compound & symmetry & system & experimental value & theory & remark & superconducting temperature with 0.05 holes per atom in r2SCAN [K] & superconducting temperature by anisotropic theory with 0.05 holes per atom in r2SCAN [K] & electron-phonon coupling λ with 0.05 holes per atom in r2SCAN & logarithmic mean energy of the phonons that couple with 0.05 holes per atom in r2SCAN [meV] \\
\hline
c-BN & - & carriers: holes, per-atom: 0.05 & - & r2SCAN & - & 5.7 & 5.7 & 0.42 & 98.6 \\
TlCuSb$_{2}$Te$_{4}$ & R3m & carriers: holes, per-atom: 0.05 & - & r2SCAN & - & 0.7 & 0.7 & 0.53 & 4.8 \\
CdAs$_{2}$ & I4$_{1}$22 & carriers: holes, per-atom: 0.05 & - & r2SCAN & - & 0.0 & 0.0 & 0.29 & 10.4 \\
cinnabar-type HgSe & - & carriers: holes, per-atom: 0.05 & - & r2SCAN & - & 0.0 & 0.0 & 0.20 & 5.9 \\
Tl$_{2}$Hg$_{3}$S$_{4}$ & C2/c & carriers: holes, per-atom: 0.05 & - & r2SCAN & - & 4.8 & 4.9 & 1.20 & 4.6 \\
Ba$_{3}$Sr$_{2}$In$_{2}$Se$_{6}$ & R$\bar{3}$m & carriers: holes, per-atom: 0.05 & - & r2SCAN & - & 4.7 & 4.6 & 1.04 & 5.4 \\
TlAgBi$_{2}$SnSe$_{5}$ & R3m & carriers: holes, per-atom: 0.05 & - & r2SCAN & - & 12.8 & 13.3 & 1.69 & 7.6 \\
Li4Be2As2S & P-3m1 & carriers: holes, per-atom: 0.05 & - & r2SCAN & - & 0.7 & 0.7 & 0.37 & 27.3 \\
tetradymite-type Sb$_{2}$Te$_{2}$Se & R$\bar{3}$m & carriers: holes, per-atom: 0.05 & - & r2SCAN & - & 0.3 & 0.3 & 0.38 & 8.0 \\
wurtzite AlP & P63mc & carriers: holes, per-atom: 0.05 & - & r2SCAN & - & 0.0 & 0.0 & 0.25 & 24.4 \\
MgSn$_{4}$Te$_{5}$ & I4/m & carriers: holes, per-atom: 0.05 & - & r2SCAN & - & 0.6 & 0.7 & 0.44 & 8.8 \\
2H-SiC & - & carriers: holes, per-atom: 0.05 & SiC (phase not stated): superconducting temperature = 1.4 K (heavily boron-doped) & r2SCAN & - & 0.0 & 0.0 & 0.24 & 57.1 \\
β-GaN & - & carriers: holes, per-atom: 0.05 & - & r2SCAN & - & 0.0 & 0.0 & 0.16 & 36.8 \\
CdInGeAsSeCl$_{2}$ & P$\bar{3}$m1 & carriers: holes, per-atom: 0.05 & - & r2SCAN & - & 5.6 & 5.5 & 0.93 & 8.0 \\
TlAgBi2SnSe3S2 & R3m & carriers: holes, per-atom: 0.05 & - & r2SCAN & - & 23.7 & 23.1 & 2.91 & 8.2 \\
AlSb & Pm$\bar{3}$n & carriers: holes, per-atom: 0.05 & - & r2SCAN & the doped crystal may be unstable & 3.9 & 4.5 & 0.69 & 11.9 \\
AgBiSnS$_{3}$ & P3m1 & carriers: holes, per-atom: 0.05 & - & r2SCAN & the doped crystal may be unstable & 12.6 & 13.6 & 1.34 & 9.8 \\